[TASK] vacant O site near the amorphous Al2O3/monolayer WSe2 interface, at a depth of 1.7 Å in amorphous Al2O3 from interface 1 (remark: one site in one model; a metastable level in HSE06; the same calculation in HSE06 missed its lab check): defect level (+1/0) above the valence band edge of monolayer WSe2 = 0.39 eV
[TASK] vacant O site near the amorphous HfO2/monolayer WSe2 interface, within a-HfO2, 2.0 Å beyond interface 1, first shell of 3 Hf (remark: one site in one model; one charge is only metastable; the defect moves or rebonds away from this site; includes a wider rearrangement of the stack; a lower structure may be missing; the same calculation in HSE06 missed its lab check): defect level (+2/+1) above the valence band edge of monolayer WSe2 = 2.29 eV, defect level (+2/0) above the valence band edge of monolayer WSe2 = 2.02 eV